Simulation summary

When gaseous GaMe2(NEtMe) (name: (ethylmethylamido)dimethylgallium) is calculated with G0W0@ωB97X-D3(BJ)//ωB97X-D3(BJ) (remark: not checked against measurements), the IE of occupied level 2, numbered from the top with degenerate levels merged is 9.9 eV, the IE of occupied level 3, numbered from the top with degenerate levels merged is 10.6 eV, the IE of occupied level 4, numbered from the top with degenerate levels merged is 12.2 eV, the IE of occupied level 5, numbered from the top with degenerate levels merged is 12.9 eV, the IE of occupied level 6, numbered from the top with degenerate levels merged is 13.6 eV and the IE of occupied level 7, numbered from the top with degenerate levels merged is 13.9 eV.
When the etch step *RuBr + *Br → RuBr2(g) (the Ru is an adatom, and takes Br from the terrace) on RuAl(110) surface carrying 1.0 Br atoms per nm² on its terrace (1.00 nm² supercell) is calculated with r2SCAN+rVV10 (remark: not checked against measurements; a higher saddle may lie on the way; r2SCAN+rVV10's magnetism here may be an artefact; the open-shell product is less sure), the overall activation energy with desorption included, taken as the largest climb from any state to a later one is 5.04 eV.
We ran hybrid DFT (HSE06) on an Al-for-Si substitution paired with an interstitial Na atom in low quartz (silicon dioxide) (charge -1, spin 1/2, about C1 symmetry, nucleus: O with 2 Si at 1.60 to 1.61 Å, 3.83 Å from the atom with the most spin) (remark: this charge is never the stable one) and found that its ¹⁷O isotropic hyperfine coupling constant is -12.5 MHz, its ¹⁷O anisotropic HFCC A_aniso (A∥ = A_iso + 2A_aniso) is -0.93 MHz, its ¹⁷O CQ is -5.38 MHz, its EFG asymmetry (Vxx − Vyy)/Vzz is 0.17, its integrated spin magnetization in the atom's Voronoi volume is 0.028 electrons and its Ns↑ − Ns↓ in the atom's PAW sphere is 0.001 electrons.
When the intermediate in the aqueous cleavage of the Si-O bond of Si(OH)3-OPO(OH)2 (a cluster model of phosphosilicate glass) by HF with H3PO4 (3 further explicit waters, etchant at 1 mol/L, its parts already together, associative path; at this point: adduct) is calculated with B3LYP-D4/C-PCM, the interatomic distance r(Si-O) for the bond to the departing group is 1.780 Å, the d(Si–F) of the new bond is 1.712 Å and the angle θ between the newly formed bond and the bond to the leaving group (LG) is 178 °.
When C on O's site next to Sc on Hf's site in HfO2 (Pca21) (charge 0, spin 1/2, on the O site with 3 Hf at a mean 2.10 Å, about C1 symmetry, nucleus: Sc with 6 O at 2.05 to 2.31 Å and 1 C at 2.21 Å, part of the defect, 2.21 Å from the atom with the most spin) is calculated with PBEsol on HSE06 geometries (remark: transition-metal guests' couplings missed their lab check; this charge is never the stable one; the electron may be partly the host's own), the scandium-45 isotropic hyperfine constant is -2.75 MHz and the anisotropic hyperfine constant b of ⁴⁵Sc (A∥ = a + 2b) is 2.28 MHz.
We ran LC-ωPBE-D3(BJ)/SMD//B3LYP-D4 on cleavage of the Si–O bond in Si(CH3)2(OH)-OSiH3, a molecular model of low-k organosilicate glass, by aqueous H3PO4 + H3O⁺ (reactants plus 3 explicit H2O, preformed etchant complex conc. 1 M, direct non-adduct route) (remark: this method missed its lab check) and found that its Gibbs energy of activation at 25 °C taken as the largest increase from the reactants or any preceding minimum is 85.1 kJ/mol and its decadic logarithm of the Eyring–Polanyi rate per bond in s⁻¹ at 25 °C with the pre-formed etchant complex at 1 mol dm⁻³ is -2.1.
We ran optB88-vdW//rev-vdW-DF2 on SiClF3 adsorbed on Co/Si-terminated CoSi2(110) (remark: the same calculation in rev-vdW-DF2 missed its lab check on binding energies) and found that its G_ads (harmonic), 10 Pa, 200 °C is 0.79 eV, its G_ads (harmonic), 10 Pa, 300 °C is 1.01 eV and its G_ads (harmonic), 10 Pa, 400 °C is 1.24 eV.
When Ga on Al's site near the interface of Al2O3 on Al0.25Ga0.75N(0001) (4.8 Å into the amorphous Al2O3 from interface 2, the N face, (000-1), of Al0.25Ga0.75N against Al2O3, at a site bonded to 5 O) is calculated with hybrid DFT (HSE06) (remark: one site in one model; shallow levels aren't counted), the stable charge state across the Al0.25Ga0.75N band gap is 0.00 e.
When SiHCl3 adsorbed on Si-terminated NbSi2(10-12) precovered with 5.2 I per nm² (1.53 nm² cell) is calculated with r2SCAN+rVV10//rev-vdW-DF2 (remark: the same calculation in rev-vdW-DF2 missed its lab check on clean surfaces; the surface itself rearranges), the binding energy to the surface (negative if bound) is -0.54 eV.
When neutral hydrolysis in water of the Si–C linkage in SiF3–C2H5 (cluster model of a low-k film as made or after plasma exposure) (neat H₂O, associative path, 3 added explicit H₂O) is calculated with ωB97M-V/SMD//B3LYP-D4 (remark: this method missed its lab check), the reactant-complex free energy at 25 °C, referenced to the free reactants is 23.4 kJ/mol, the Gibbs free energy of the intermediate (adduct) relative to the separated reactants at 25 °C is 33.5 kJ/mol, the Gibbs energy at 25 °C of the second activated complex (Si–C bond scission and 2 hydrogen transfers) taking the separated reactants as zero is 148.3 kJ/mol and the Gibbs free energy change from the separated reactants to the product complex at 25 °C is -66.5 kJ/mol.
We ran hybrid DFT (HSE06) on Pt occupying a lattice site of Si with additional H near the interface between a film of Si4O5N2 and its Si(001) substrate (Si side of interface 1, d = 3.4 Å) (remark: one site in one model) and found that its M_tot (spin) for charge state +1 is 0.00 μ_B.
We ran LAK on r2SCAN geometries on beta-Ga2O3 (C2/m) containing 3.2×10²¹ vanadium atoms per cubic centimeter in place of 8.33% of its gallium atoms (dopants: neutral and periodic, site neighbors: 6 O, lattice: undoped r2SCAN, SOC: off) (remark: not checked against measurements) and found that its total spin moment per impurity is 2 μ_B, its atom-resolved magnetic moment M(V) is 1.85 μ_B and its magnetic moment on the atoms neighboring V is -0.02 μ_B.